Computed values

Compound & Symmetry & Case & Theory & Result \\
\hline
orthorhombic W3Rh5 & Amm2, no. 38 & neutral tungsten-site vacancy (site 3 of 3), calculated in a cell of 32 atoms & DFT (r2SCAN) & density of states N(E) averaged over approximately EF ± 0.4 eV 0.763 states/eV per atom \\
cubic GdNi7O12 & Im-3, no. 204 & germanium incorporated on the nickel sublattice (6-fold site), on 1 of 14 sublattice sites & DFT (PBEsol) & density of states N(E) averaged over approximately EF ± 0.4 eV 0.645 states/eV per atom; spin polarization near the Fermi level -17.64 %; total spin moment ms of the cell 19.98 μ_B; largest local magnetic moment (spin contribution) 6.890 μ_B \\